First-principles data

tetragonal BaPbIrGe2 in No. 107; DFT (LDA); volume per atom: 22.7 Å3/atom
tetragonal PdAgSb4 in No. 123; TM; volume per atom: 24.4 Å3/atom
tetragonal ZrAgGe in No. 129; DFT-PBEsol; volume per atom: 17.9 Å3/atom
PbGeBr4 in P2/m; rVV10; volume per atom: 32.6 Å3/atom
rhombohedral Ge7Si2C in No. 160; PET-OMat-S (machine-learned potential); volume per atom: 20.6 Å3/atom
monoclinic Ge2SiC2 in No. 12; DFT-PBEsol; volume per atom: 13.4 Å3/atom
In8Bi2AsP3 in Pm; PET-MAD-S 1.6 (machine-learned potential); volume per atom: 25.2 Å3/atom
Zn2HgS2Te in I-4m2; DFT (r2SCAN); volume per atom: 24.5 Å3/atom